Calculated properties

DFT (r2SCAN) predicts that an O atom (bonded to 1 In and 2 Ga at 1.89 to 2.17 Å) in amorphous InGaZnO4 cooled from the melt at 3 K/ps (non-defective cell, melt-quench realization 3) (remark: such values missed their lab check; a learned potential made the glass) has a ¹⁷O quadrupole coupling C_Q (eQV_zz/h) of 5.14 MHz and an EFG tensor asymmetry of 0.48.